At the DD-PBE0 level, nitrogen incorporated in place of oxygen in the amorphous InGaZnO4 network (threefold O site in the pristine host, with Ga at 1.84 Å, Zn at 1.96 Å and In at 2.19 Å) (remark: a learned potential made the glass; not checked against measurements, and a related check on crystals missed; one site in one model; includes a lasting rearrangement of the glass) shows a (+1/−1) level's depth below the conduction band minimum of 1.24 eV and a (+1/−1) level relative to the valence band maximum of 2.29 eV.